Calculated properties

## monoclinic ZrO2 [P21/c], Ge on Zr's site next to Ge on Zr's site, charge +1, spin 1/2, about Ci symmetry, nucleus: Zr with 7 O at 2.01 to 2.31 Å, 2.26 Å from the atom with the most spin, mean of 2 alike
DD-PBE0 on HSE06 geometries results
remark: the isotropic part lacks core polarization
⁹¹Zr dipolar hyperfine term T (A∥ = a_iso + 2T): -0.95 MHz